Simulation summary

SnGe₂Te₃ (No. 8), -3% (100) biaxial strain, out-of-plane dimension fixed / GGA-PBE / avg. in-plane stress (+ = tension) -3.530 GPa
MoCu (R-3m) / r2SCAN+rVV10 / average volume per atom 14 Å3/atom